Calculations on C30H26F8S2 (P-1) with r2SCAN+rVV10 yield a mean Bader basin volume (C) of 8.7 Å³, a mean Bader basin volume (H) of 6.7 Å³, a mean Bader basin volume (S) of 23.7 Å³ and a mean Bader basin volume (F) of 15.4 Å³.
With r2SCAN+U, we obtain for triclinic CuNi₂Mn₃P₆O₂₄ (P1, triclinic) a mean Bader basin volume (Cu) of 8.4 Å³, a mean Bader basin volume (Ni) of 10.1 Å³, a mean Bader basin volume (Mn) of 6.6 Å³, a mean Bader basin volume (P) of 2.8 Å³ and a mean Bader basin volume (O) of 14.3 Å³.